First-principles data

| Formula | Case | Method | Remark | Nuclear quadrupole coupling constant C_Q of ¹⁷O [MHz] | Asymmetry parameter η of the electric field gradient tensor |
|---|---|---|---|---|---|
| In-Ga-O in the amorphous phase (In:Ga at. ratio 1:2) | O atom (bonded to 2 In and 1 Ga; 3.66 Å from the defect) at an O vacancy holding two H (charge +2; as one H on metal and a hydroxyl; the missing O was bonded to 2 In and 1 Ga; nearest metals Ga at 1.9 Å, In at 2.3 Å, In at 2.4 Å, In at 3.4 Å and Ga at 3.5 Å) | r²SCAN | such values missed their lab check; a learned potential made the glass; includes a lasting rearrangement of the glass | 5.65 | 0.51 |